[PBEsol] the Σ5 (430)/(100)[001] asymmetric tilt grain boundary in rock-salt MgO (remark: not checked against measurements): grain boundary energy = 1.724 J/m²
[transition-state theory on optB88-vdW//r²SCAN+rVV10] non-crystalline Si₃N₄ with 4.3 surface NH₂ and 4.3 surface NH per square nanometer, B2H6 adsorbed, 1.16 nm² surface unit cell (remark: not checked against measurements; one patch of a glass that a learned potential made; the slab has a lower form): Arrhenius activation energy of molecular desorption (250 °C) = 0.37 eV, log10 of the rate constant of molecular desorption in s⁻¹ (150 °C) = 10.3, log10 of the rate constant of molecular desorption in s⁻¹ (250 °C) = 11.2, log10 of the rate constant of molecular desorption in s⁻¹ (350 °C) = 11.8, log10 of the rate constant of molecular desorption in s⁻¹ (450 °C) = 12.1
[r²SCAN+rVV10] Lu,Ta-codoped polar orthorhombic ZrO₂ (Pca2₁) with 6.25% Lu and 6.25% Ta on the cation sites, 0 GPa, Zr₂₈Lu₂Ta₂O₆₄ quasirandom supercell, single configuration: volume per cation site = 33.87 Å³, mean polar displacement of the anions from their fluorite sites = 0.288 Å
[r²SCAN+rVV10 on rescaled PBEsol geometries] NiAl in Pm-3m, #221, (3 -1 1) face, unreconstructed, vicinal to Al-ended (100), lowest-energy edge termination in PBEsol at midway chemical potentials, whose least coordinated atom is Al with 7 neighbours, with 1 fewer Al atom per period than the crystal and its terraces would have (remark: not checked against measurements): work function = 4.4 eV
[r²SCAN+rVV10] Mo(NtBu)2(NMe2)2 adsorbed on bare β-Mo2N(001), molecular adsorption, coverage 0.69 nm⁻² (remark: the surface is metastable, as it has a lower form): deformation energy of the surface = 1.28 eV, deformation energy of the adsorbate = 6.39 eV, interaction energy of the deformed adsorbate and surface = -13.41 eV, nonlocal dispersion term of the adsorption energy = -1.86 eV
[r2SCAN] amorphous InGaO_x (In/Ga = 3/1), O atom (bonded to 2 In and 2 Ga; to 1 In and 2 Ga without the defect; 3.97 Å from the defect) at an O vacancy holding one H (charge -1; as H on metal; the missing O was bonded to 2 In and 1 Ga; nearest metals In at 2.0 Å, In at 2.0 Å, In at 3.4 Å, In at 3.4 Å and In at 3.5 Å) (remark: not checked against measurements; a learned potential made the glass; metals trap two of the electrons, and in HSE06 such forms are almost never as stable as charge +1; without the cell's charged background, about 0.2 eV higher per unit of positive charge; with the core hole its sign may differ): initial-state O 1s binding-energy shift (relative to its element's mean in the defect-free film) = -0.10 eV, initial-state O 1s binding-energy shift (relative to the same atom without the defect) = -0.31 eV
[RPBE//rev-vdW-DF2] splitting of CHNH₂* into NH₂* + CH* on the mixed cobalt/silicon-terminated CoSi₂(110) surface (remark: not checked against measurements): reaction energy (each species adsorbed separately) = -0.75 eV
[HSE06] alpha-quartz SiO2 in P3221, Zr on Si's site next to interstitial O, charge +2, spin 1, about C1 symmetry, nucleus: Zr with 5 O at 1.89 to 2.36 Å, part of the defect, 3.45 Å from the atom with the most spin: net spin on the atom (in its Voronoi cell) = -0.001 electrons, net d spin on the atom (in its PAW sphere) = -0.001 electrons
[optB86b-vdW on r²SCAN geometries] CuAl₂ in I4/mcm, #140, aluminum diffusion via vacancies, matrix self-diffusion (remark: not checked against measurements; activation energies built on it missed their lab check): migration barrier (within the (110) plane) = 0.51 eV, upper bound on the migration barrier (in all three dimensions) = 0.91 eV
[HSE06] diamond cubic Si in Fd-3m, #227, carbon–copper complex (C_Si–Cuᵢ), spin-polarized, total moment 0 μB at charge state +1 and 1 μB at charge state 0 (remark: one charge is never the lowest (negative U); the pair isn't bound at some charges): mass-weighted displacement ΔQ between the charge states (+1/0) = 0.45 amu^½ Å, largest displacement of an atom between the charge states (+1/0) = 0.03 Å
[PBE0-D3(BJ)//ωB97X-D3(BJ)] dissociative (e,2e) ionization of gas-phase Al(O₂CH) to Al⁺ and neutral O₂CH (remark: not checked against measurements): thermochemical threshold energy at 0 K = 11.24 eV
[B2GP-PLYP-D3(BJ)//ωB97X-D3(BJ)] polar dissociation of an isolated ScHCl₂ molecule to ScCl₂⁺ and H⁻ by electron impact (remark: not checked against measurements): thermochemical threshold energy at 0 K = 9.55 eV
[r²SCAN ΔSCF] diamond-cubic Ge in Fd-3m, #227, oxygen–oxygen complex (Oᵢ–Oᵢ), at the measured lattice, charge 0, atom: O with 2 Ge at 1.79 to 1.81 Å, part of the defect (remark: such values missed their lab check; one k-point can split like atoms by about 0.3 eV): core-level O 1s binding-energy shift (relative to interstitial O at charge 0) = 0.24 eV, initial-state part of the O 1s shift (relative to interstitial O at charge 0) = 0.27 eV, final-state (screening) part of the O 1s shift (relative to interstitial O at charge 0) = -0.03 eV
[r²SCAN+rVV10//rev-vdW-DF2] reaction Mo((CH3)3CN)2(N(CH3)2)2(g) + 4 N2H4(g) → Mo(s) + 12 HCN(g) + 17 H2(g) (remark: this method missed its lab check, putting depositions too far uphill): electronic reaction energy = 22.83 eV, reaction free energy with each gas at 1 bar (200 °C) = 2.59 eV, reaction free energy with each gas at 1 bar (300 °C) = -0.70 eV, reaction free energy with each gas at 1 bar (400 °C) = -4.03 eV
[r²SCAN+rVV10] hydroxylated m-ZrO₂(-111) (4.5 bridging OH nm⁻²), reaction O-H* + Hf(NMe2)4 → O-Hf(NMe2)3* + HNMe2 (first ligand exchange), surface cell area 1.33 nm²: H-N distance at the transition state (a bond that the reaction forms) = 1.40 Å, Hf-O distance at the transition state (a bond that the reaction forms) = 2.27 Å, O-H distance at the transition state (a bond that the reaction breaks) = 1.16 Å, Hf-N distance at the transition state (a bond that the reaction breaks) = 2.27 Å, lower bound on the transition state's imaginary frequency = 703 cm-1
[HSE06] interstitial N₂ molecule in InGaZnO₄ (amorphous, low density, 4.75 g/cm³), void-adjacent site where it sits as molecular N₂ in charge state 0, one N bonded to Zn at 2.35 Å and the other to no metal, E_F at the CBM, relative to N₂ gas (remark: a learned potential made the glass; not checked against measurements; without dispersion; one site in one model): formation energy (charge 0) = -0.10 eV